Simulation summary

We ran rev-vdW-DF2 on the band of the Si-O stretch of OH bonded to Hf and Si (mixed with the motion of the slab's own bonds; one mode per cell) at the reacting site after the step O-HfCl3* + NH3 → O-HfCl2(NH2)* + HCl (earlier: HfCl4 binds at O-H and loses Cl as HCl) on α-cristobalite SiO2(101) surface with 4.9 single silanol groups per nm² (simulation cell of 1.6 nm²) (remark: such values missed their lab check in r2SCAN+rVV10; the product may have lower forms) and found that its harmonic wavenumber is 806 cm-1.
We ran rev-vdW-DF2 on the band of the rock of SiH3 bonded to Si (2 modes per cell) at the reacting site after the step Si2H6(g) → Si2H5* + H* (at neighbouring atoms of two dimers in one row (bare Si and bare Ge)) on adsorbate-free Si(001)-(2x1) (simulation cell of 2.4 nm²) (remark: the product may have lower forms) and found that its harmonic wavenumber (intensity-weighted mean) is 475 cm-1.
We ran HSE06 at r²SCAN's lattice on C on Al's site in alpha-Al2O3 [R-3c] (charge +3, C1 but nearly C3 symmetry, local vibrational mode: the 2nd highest of 3) (remark: its lab check passed, but had no case like this) and found that its harmonic wavenumber is 1428 cm-1.
We ran r2SCAN meta-GGA on a substitutional P impurity at the Si site neighboring a substitutional C impurity at the Si site (PSi–CSi) in beta-silicon nitride (charge -3, C1 symmetry, local vibrational mode: the 3rd highest of 5 found about its light atoms, in a phonon gap) (remark: its lab check passed, but had no case like this; the defect has a further local mode, which wasn't calculated; further local modes may be missing) and found that its harmonic wavenumber is 812 cm-1 and its harmonic wavenumber (¹³C in place of ¹²C at the defect's C) is 806 cm-1.